First-principles data

compound; symmetry; system; theory; result
MoRuSe2Te2; P2/m; -; PBE; "unit cell dimension a 5.545 Å; b-axis lattice constant 3.651 Å; cell parameter along the c axis 6.468 Å; crystallographic density Dx 7.747 g/cm^3; average nearest-neighbour interatomic distance 2.567 Å; lattice parameter β (conventional cell) 92.83 degrees"
ruthenium iridium oxide Ru3IrO8; P2/m; -; PBE; "unit cell dimension a 4.523 Å; b-axis lattice constant 3.144 Å; cell parameter along the c axis 9.052 Å; crystallographic density Dx 8.042 g/cm^3; average nearest-neighbour interatomic distance 1.957 Å; lattice parameter β (conventional cell) 90.02 degrees"
zirconium titanium niobium nitride Zr4Ti2NbN7; R-3m; -0.5% biaxial strain in the (0001) plane; PBE; "unit cell dimension a 3.152 Å; cell parameter along the c axis 54.50 Å; crystallographic density Dx 6.924 g/cm^3; average nearest-neighbour interatomic distance 2.222 Å; distance from niobium to the closest atom in its first coordination shell 2.222 Å; longest Nb–X distance (X = first-shell neighbor) 2.222 Å"
intermetallic MoCo; R-3m; -; PBE; "unit cell dimension a 2.673 Å; cell parameter along the c axis 12.98 Å; crystallographic density Dx 9.601 g/cm^3; average nearest-neighbour interatomic distance 2.658 Å; distance from molybdenum to the closest atom in its first coordination shell 2.658 Å; longest Mo–X distance (X = first-shell neighbor) 2.673 Å"
Ge2Sb2SeTe4; Cm; -1.5% biaxial strain in the (010) plane; PBEsol; "unit cell dimension a 13.06 Å; b-axis lattice constant 5.957 Å; cell parameter along the c axis 9.196 Å; crystallographic density Dx 6.375 g/cm^3; average nearest-neighbour interatomic distance 2.805 Å; distance from antimony to the closest atom in its first coordination shell 2.703 Å"
AlBN2; P-6m2; -; rev-vdW-DF2; "unit cell dimension a 2.883 Å; cell parameter along the c axis 6.264 Å; crystallographic density Dx 2.423 g/cm^3; average nearest-neighbour interatomic distance 1.665 Å"
vanadium niobium carbide VNbC2; R-3m; -; PBE; "unit cell dimension a 3.076 Å; cell parameter along the c axis 14.88 Å; crystallographic density Dx 6.858 g/cm^3; average nearest-neighbour interatomic distance 2.146 Å"
cadmium iron aluminum oxide CdFe2Al2O7; C2/c; -; PBE+U; "unit cell dimension a 13.03 Å; b-axis lattice constant 9.174 Å; cell parameter along the c axis 5.597 Å; lattice parameter β (conventional cell) 104.6 degrees"
barium lead tin oxide Ba2PbSnO6; P4/mmm; -; PBEsol; "unit cell dimension a 5.959 Å; cell parameter along the c axis 4.213 Å; crystallographic density Dx 7.732 g/cm^3; average nearest-neighbour interatomic distance 2.255 Å; distance from tin to the closest atom in its first coordination shell 2.055 Å; longest Sn–X distance (X = first-shell neighbor) 2.107 Å"
GeSi2O6; C222; -; r2SCAN; "unit cell dimension a 5.118 Å; b-axis lattice constant 9.016 Å; cell parameter along the c axis 5.650 Å; crystallographic density Dx 2.864 g/cm^3; average nearest-neighbour interatomic distance 1.622 Å; distance from oxygen to the closest atom in its first coordination shell 1.606 Å"
MgZnPI; P3m1; -; PBEsol; "unit cell dimension a 4.275 Å; cell parameter along the c axis 7.024 Å; crystallographic density Dx 3.698 g/cm^3; average nearest-neighbour interatomic distance 2.441 Å; distance from zinc to the closest atom in its first coordination shell 2.221 Å; longest Zn–X distance (X = first-shell neighbor) 2.221 Å"
In5Sb4As; R3m; -1.5% uniaxial strain along [0001]; PBEsol; "unit cell dimension a 4.570 Å; cell parameter along the c axis 54.90 Å; crystallographic density Dx 5.699 g/cm^3; average nearest-neighbour interatomic distance 2.758 Å; distance from arsenic to the closest atom in its first coordination shell 2.629 Å; longest As–X distance (X = first-shell neighbor) 2.731 Å"